First-principles data

Task: estimate the rev-vdW-DF2 result for CuCl2 (space group C2/m) (on the lattice of CuBr2).
Answer: net magnetic moment μ 0.3 μ_B/atom

Q: What does DFT (LDA) give for CuPtK5O2 (space group P4/mmm) (remark: doubtful: the smearing may have much effect on the result)?
A: The calculated bandgap is 0.2 eV.

Q: What does rVV10 give for C10H8BrN3O2 (space group P21/m) (-1% biaxial strain in the (001) plane)?
A: The elastic strain energy is 0.247 meV/atom and the average in-plane stress (tensile positive) is -0.387 GPa.

Q: What does AK13 give for AsSI (space group P-1)?
A: The calculated Eg (direct) is 1.862 eV.

Q: What does MACE-MPA-0 (machine-learned potential) give for SnGa2ZnO6 (space group R3)?
A: The elastic stiffness coefficient c44 is 53.04 GPa, the Poisson's ratio from the Hill-averaged bulk and shear moduli is 0.331, the polycrystalline longitudinal elastic wave velocity vl is 6.384 km s⁻¹, the transverse sound velocity vt of the polycrystalline aggregate is 3.207 km s⁻¹ and the θD from elastic constants is 483.2 K.

Q: What does DFT-PBEsol give for Cu4La4O4SSe3 (space group P4mm)?
A: The direction-averaged hole mass mh (harmonic mean) is 0.586 m_0.

Q: What does PET-OMAD-S (machine-learned potential) give for V2NbC2 (space group R-3m)?
A: The minimum optical phonon frequency ω_min at the Γ point (imaginary modes negative) is 150.4 1/cm.

Q: What does DFT-r2SCAN give for Zn3Be2S4Te (space group R3m)?
A: The onset of the high-absorption region (α ≥ 10/μm) is 4.154 eV, the power reflection coefficient at 589 nm is 19.00 %, the RI at 589 nm is 2.545, the extinction coefficient at 589 nm is 0.007, the RI at 193 nm is 2.957 and the extinction coefficient at 193 nm is 2.134.